First-principles data

Compound, Theory, Si 2p CLS (left atom) [eV], Si 2p core-level shift of the right atom [eV]
H2N–Si–CH2–Si–SH dimers, "Quantum ESPRESSO (PBE, equivalent core)", 0.74, 0.71